| Compound | Space group | Case | Theory | Surface energy γ [J/m2] |
|---|---|---|---|---|
| Y₂Tc₃Ru | No. 194 | (101̄2) surface | r2SCAN meta-GGA | 2.07 |